Simulation summary

* Nb2AlC (R-3m), +3% biaxial strain in the (0001) plane: PET-MAD-S 1.6 (machine-learned potential) E_strained − E_unstrained 21.08 meV atom⁻¹, ⟨σ_∥⟩ (tension positive) 7.699 GPa
* NbP2 (C2/m, no. 12), (001) plane strained biaxially by -0.5%: SCAN+rVV10 E_strained − E_unstrained 0.874 meV atom⁻¹, ⟨σ_∥⟩ (tension positive) -1.633 GPa
* Mg3BN3 (P4/mmm, no. 123), ε_biax = +1.6% in the (001) plane, all other strains zero: MACE-MPA-0 (machine-learned potential) E_strained − E_unstrained 3.777 meV atom⁻¹, ⟨σ_∥⟩ (tension positive) 3.394 GPa
* ordered Si0.5Sn0.5 (P6_3mc, no. 186), (0001) plane strained biaxially by +1%: MS-PBEl E_strained − E_unstrained 3.043 meV atom⁻¹, ⟨σ_∥⟩ (tension positive) 1.411 GPa
* Ga4Mo2Ti5Hf (C2/m, no. 12), (001) plane strained biaxially by +0.8%: PET-OMAD-S (machine-learned potential) E_strained − E_unstrained 1.408 meV atom⁻¹, ⟨σ_∥⟩ (tension positive) 1.756 GPa
* ScYGe2O7 (C2, no. 5), ε_biax = -2.4% in the (001) plane, all other strains zero: r²SCAN E_strained − E_unstrained 15.43 meV atom⁻¹, ⟨σ_∥⟩ (tension positive) -8.147 GPa
* Al4InAs2Sb3 (Cm, no. 8), -2% uniaxial strain parallel to [010]: r²SCAN E_strained − E_unstrained 3.168 meV atom⁻¹, uniaxial normal stress (compression negative) -1.859 GPa
* LiNbO3-type ZnGeO3 (R3c, no. 161), +2% uniaxial strain parallel to [11-20]: rigid-ion Morse (force field) E_strained − E_unstrained 3.853 meV atom⁻¹, uniaxial normal stress (compression negative) 6.452 GPa
* Li3Sb (Fm-3m), +3% biaxial strain in the (001) plane, other dimensions held: r²SCAN E_strained − E_unstrained 6.374 meV atom⁻¹, ⟨σ_∥⟩ (tension positive) 1.917 GPa
* Ga3AlPAs3 (Pmm2), -1.5% uniaxial strain along [010]: r²SCAN E_strained − E_unstrained 2.038 meV atom⁻¹, uniaxial normal stress (compression negative) -1.982 GPa
* Al2In3AsSb4 (R3m, no. 160), (10-10) plane strained biaxially by +1%: GGA-PBEsol E_strained − E_unstrained 1.611 meV atom⁻¹, ⟨σ_∥⟩ (tension positive) 0.855 GPa
* KHS (P2_1/m, no. 11), (001) plane strained biaxially by +2.4%: BEEF-vdW E_strained − E_unstrained 2.364 meV atom⁻¹, ⟨σ_∥⟩ (tension positive) 0.697 GPa
* Hg5Se4Te (R3m), -2.4% uniaxial strain along [0001]: GGA-PBEsol E_strained − E_unstrained 3.075 meV atom⁻¹, uniaxial normal stress (compression negative) -1.373 GPa
* Pb6CdSe7 (I4/mmm), +0.5% biaxial strain in the (110) plane: MACE-MPA-0 (machine-learned potential) E_strained − E_unstrained 0.457 meV atom⁻¹, ⟨σ_∥⟩ (tension positive) 0.494 GPa
* Ta2NaKO6 (Fm-3m, no. 225), (001) plane strained biaxially by -3%: GGA-PBEsol E_strained − E_unstrained 41.10 meV atom⁻¹, ⟨σ_∥⟩ (tension positive) -18.49 GPa
* Ba3Au2Zn2As4 (P-3m1), +3% uniaxial strain along [1-100]: HSE E_strained − E_unstrained 6.914 meV atom⁻¹, uniaxial normal stress (compression negative) 2.631 GPa
* ZnO (P6_3mc, no. 186), (11-20) plane strained biaxially by -1%: Tersoff (force field) E_strained − E_unstrained 0.861 meV atom⁻¹, ⟨σ_∥⟩ (tension positive) -0.674 GPa
* Hg4SSeTe2 (I-42m, no. 121), -1.2% uniaxial strain parallel to [110]: PBEsol0+SOC E_strained − E_unstrained 0.785 meV atom⁻¹, uniaxial normal stress (compression negative) -0.669 GPa
* Zn3Cd2S2Se3 (R3m, no. 160), (11-20) plane strained biaxially by -2%: r²SCAN E_strained − E_unstrained 6.443 meV atom⁻¹, ⟨σ_∥⟩ (tension positive) -2.171 GPa
* Cu2MgGeTe4 (I-42m, no. 121), ε_biax = +4.5% in the (001) plane, all other strains zero: r²SCAN E_strained − E_unstrained 35.68 meV atom⁻¹, ⟨σ_∥⟩ (tension positive) 4.039 GPa
* Zn2Sn2As3Sb (C2), -1.6% biaxial strain in the (001) plane: PET-MAD-S 1.6 (machine-learned potential) E_strained − E_unstrained 4.344 meV atom⁻¹, ⟨σ_∥⟩ (tension positive) -1.644 GPa
* NiCuMoTi3 (I4/mmm, no. 139), (110) plane strained biaxially by +2%: CHGNet 0.3.0 (machine-learned potential) E_strained − E_unstrained 3.368 meV atom⁻¹, ⟨σ_∥⟩ (tension positive) 1.785 GPa
* K4Cu4SeS3 (Imm2), +2.4% biaxial strain in the (010) plane: r²SCAN E_strained − E_unstrained 10.67 meV atom⁻¹, ⟨σ_∥⟩ (tension positive) 3.069 GPa
* ScAl2N3 (I-4m2), +1% uniaxial strain along [001]: r²SCAN E_strained − E_unstrained 0.525 meV atom⁻¹, uniaxial normal stress (compression negative) 1.525 GPa
* MgGeN2 (R-3m, no. 166), (10-10) plane strained biaxially by -2%: PET-OMat-S+D3(BJ) (machine-learned potential) E_strained − E_unstrained 10.87 meV atom⁻¹, ⟨σ_∥⟩ (tension positive) -9.604 GPa
* GaRh2Mn (Fm-3m, no. 225), -0.75% uniaxial strain parallel to [001]: MACE-MPA-0 (machine-learned potential) E_strained − E_unstrained 0.353 meV atom⁻¹, uniaxial normal stress (compression negative) -1.095 GPa
* 4H hexagonal Ag, ε_biax = +2% in the (0001) plane, all other strains zero: r2SCAN-L (remark: doubtful) E_strained − E_unstrained 8.763 meV atom⁻¹
* Ga2AlNP2 (I-4m2), -2.4% biaxial strain in the (001) plane: r²SCAN E_strained − E_unstrained 11.18 meV atom⁻¹, ⟨σ_∥⟩ (tension positive) -4.438 GPa
* InRb2CsBr3Cl (Pm, no. 6), (001) plane strained biaxially by -0.8%: SevenNet-l3i5 (machine-learned potential) E_strained − E_unstrained 0.147 meV atom⁻¹, ⟨σ_∥⟩ (tension positive) -0.076 GPa
* YAP (AlYO3), uniaxially strained by +2.4% along [100], zero transverse strain: GGA-PBEsol E_strained − E_unstrained 5.399 meV atom⁻¹, uniaxial normal stress (compression negative) 7.014 GPa
* Ge5Si (P3m1, no. 156), +0.8% uniaxial strain parallel to [0001]: r²SCAN E_strained − E_unstrained 0.598 meV atom⁻¹, uniaxial normal stress (compression negative) 1.261 GPa
* PdNa2H6 (Fm-3m, no. 225), +3% uniaxial strain parallel to [001]: PET-MAD-S 1.6 (machine-learned potential) E_strained − E_unstrained 1.333 meV atom⁻¹, uniaxial normal stress (compression negative) 1.299 GPa